First-principles data

PtC₁₀N₂H₈Br₂Cl₂ (P-1) / r2SCAN+rVV10 / electron mass (at 20° from [1−10]) 3.4 m_e / electron mass (at 16° from a) 5.0 m_e / electron mass (at 18° from [1−1−1]) 7.5 m_e
potassium lead scandium chloride KPbScCl₆ (P-31c) / r2SCAN+rVV10 / electron mass (in the ab plane) 33 m_e
SrTiO₃ (STO) (R-3) / r²SCAN / electron mass (in the ab plane) 4.6 m_e / electron mass (along c) 18 m_e [lab value: SrTiO3 (phase not stated): electron mass 5 m_e (1.4e+20 carriers per cm³, 0.3 to 4 K, density-of-states, all ellipsoids, n-type, electronic heat capacity)]
Cs₂MnICl₆ (I4/mmm) / r2SCAN+U+rVV10 / electron mass (in the ab plane) 0.26 m_e
cesium thallium rhenium oxide CsTlRe₂O₈ (P-3m1) / r2SCAN+rVV10 / electron mass (in the ab plane) 2.6 m_e / electron mass (along c) 2.5 m_e
K₂MoS₄ (dipotassium tetrathiomolybdate) (Pnma) / r2SCAN+rVV10 / electron mass (along b) 0.62 m_e / electron mass (along c) 1.4 m_e / electron mass (along a) 1.8 m_e
C₁₄H₇N₄O₁₂Rb (P-1) / r2SCAN+rVV10 / electron mass (at 20° from the normal to the ab plane) 6.2 m_e / electron mass (at 18° from a) 18 m_e / electron mass (at 23° from [1−10]) 38 m_e
RbGdMo2O8 (P-3m1) / r²SCAN / electron mass (in the ab plane) 1.1 m_e / electron mass (along c) 6.5 m_e